DFT results

We ran HSE06 hybrid DFT on the manganese platinum cobalt germanide MnPtCoGe (space group F-43m) and found that its net magnetization is 1.5 μB/atom.

We ran vdW-DF3-opt1 on Zr3Se2Te4 (space group P-3m1) and found that its formation energy is -1.1 eV atom⁻¹.

We ran DFT (PBEsol) on HgAg4 intermetallic (space group Immm) (remark: without LO-TO splitting) and found that its highest Γ-point phonon frequency is 156 cm-1.

When HfZr2In intermetallic (space group P4/mmm) is calculated with SCAN, the formation energy is -0.3 eV atom⁻¹.

We ran vdW-DF2 on VBr2I (space group Ama2) (spins up-down-up-down) and found that its calculated band-gap energy is 0.0 eV.

We ran HSE06 hybrid DFT on the bismuth ruthenium iron oxide Bi2RuFeO6 (space group P4/mmm) (at 5 GPa) and found that its net magnetization is 0.6 μB/atom.

We ran mBEEF on the lanthanum palladium platinum silicide La4PdPt3Si4 (space group C2) (-1% biaxial strain in the (001) plane) and found that its DOS near EF (about ±0.4 eV) is 0.612 states/eV per atom.

We ran WC on UAl2 intermetallic (space group Fd-3m) (+1.6% uniaxial strain along [001]) and found that its net magnetization is 0.8 μB/atom.

When CoNiAl12 intermetallic (space group P-1) (+1.2% uniaxial strain along [001]) is calculated with HSE06 hybrid DFT, the calculated band-gap energy is 0.0 eV.

We ran DFT (PBEsol) on the molybdenum oxide MoO2 (space group Fm-3m) and found that its calculated band-gap energy is 0.2 eV.

When IrRhIn4 intermetallic (space group P4/mmm) is calculated with DFT (PBEsol), the calculated band-gap energy is 0.0 eV.

We ran HSE06+D3(BJ) on the tungsten niobium sulfide W2NbS6 (space group P-6m2) and found that its calculated band-gap energy is 0.0 eV.

We ran DFT (PBEsol) on BaMgAg2V2O8 (space group P-3) (-1.6% uniaxial strain along [0001]) and found that its energy difference ΔE with respect to the unstrained lattice is 1.166 meV per atom and its uniaxial stress (+ tensile, − compressive) is -1.458 GPa.

We ran PET-MAD-S 1.6 (machine-learned potential) on MgAu5Hg2 intermetallic (space group I4/mmm) and found that its cell volume per atom is 19 Å³ per atom.

We ran HSE06 hybrid DFT on K2TeI2Br2 (space group P42/mnm) and found that its relative energy vs. Fmmm ordering is 8.380 meV per atom.

We ran GW (G0W0@PBE) on CS14 (space group R-3m) (at 8 GPa) and found that its calculated smallest valence-to-conduction band gap at the same k-point is 3.298 eV.

When CuCN (space group P6mm) (-1.2% biaxial strain in the (11-20) plane) is calculated with HSE06 hybrid DFT, the cell volume per atom is 18 Å³ per atom.

When B2NAs (space group P3m1) is calculated with r2SCAN meta-GGA (remark: doubtful: it includes the strain energy of another functional's geometry), the formation energy is 0.3 eV atom⁻¹.

We ran r2SCAN meta-GGA on the strontium iron bismuth oxide SrFeBi2O6 (space group R3) and found that its formation energy is -1.6 eV atom⁻¹.

When Sc6TeO12 (space group R-3) (at 4 GPa) is calculated with DFT (PBEsol), the median optical transition energy is 8.080 eV.

We ran DFT (PBEsol) on ordered Mn2FeIn0.5Ga0.5 (space group Pmmm) and found that its longitudinal sound velocity vl (polycrystalline) is 5.012 km/s, its polycrystalline transverse sound velocity is 2.602 km/s and its ΘD (elastic) is 373.3 K.

We ran r2SCAN meta-GGA on SrPdCu4 intermetallic (space group P-6m2) (+0.75% biaxial strain in the (0001) plane) (remark: doubtful: the k-mesh, or the interpolation on it, may be too coarse) and found that its DOS near EF (about ±0.2 eV) is 0.286 states/eV per atom.

When CuC2N3 (space group Cmcm) (+1% uniaxial strain along [001]) is calculated with PBEsol+D3(BJ), the calculated smallest valence-to-conduction band gap at the same k-point is 2.711 eV.

We ran HSE06+D3(BJ) on AsFCl2 (space group Cm) and found that its electron effective mass is 0.94 m_0.